* Zn6S5Se (space group Cm), neutral Zn interstitial, 36-atom cell: HSE06 largest displacement magnitude among host-lattice atoms 0.145 Å
* Zn3CdBe3S7 (space group No. 160), Li_i (q = 0), 42 atoms/cell: r2SCAN largest displacement magnitude among host-lattice atoms 0.276 Å
* SnSi5C2Ge4 (space group No. 156), V_C (q = 0) (4-fold site), 36 atoms/cell: r2SCAN largest displacement magnitude among host-lattice atoms 1.246 Å
* Hf2Zr2NbS10 (space group P-3m1), neutral Nb interstitial, 45-atom cell: r²SCAN+D3(BJ) largest displacement magnitude among host-lattice atoms 0.112 Å
* Ba2SnBi2 (space group P4/mbm), neutral H interstitial, 30-atom cell: r2SCAN largest displacement magnitude among host-lattice atoms 0.042 Å
* MgLiCsS2 (space group No. 119), Cs_i (q = 0), 25 atoms/cell: r2SCAN largest displacement magnitude among host-lattice atoms 1.172 Å
* Ca5Mg (space group P4/mmm), neutral O interstitial, 24-atom cell: r2SCAN largest displacement magnitude among host-lattice atoms 0.217 Å
* Zn9Au2Ca3 (space group No. 12), Au_i (q = 0), 28 atoms/cell: r2SCAN largest displacement magnitude among host-lattice atoms 2.005 Å
* ZnSc3O (space group No. 176), N_i (q = 0), 30 atoms/cell: r2SCAN largest displacement magnitude among host-lattice atoms 0.216 Å
* Zn5Co2La (space group No. 71), Zn_i (q = 0), 32 atoms/cell: r2SCAN largest displacement magnitude among host-lattice atoms 2.458 Å
* CaLiN (space group No. 131), H_i (q = 0), 24 atoms/cell: r2SCAN largest displacement magnitude among host-lattice atoms 0.338 Å
* In8RhSc2 (space group No. 123), In_i (q = 0), 33 atoms/cell: r2SCAN largest displacement magnitude among host-lattice atoms 0.188 Å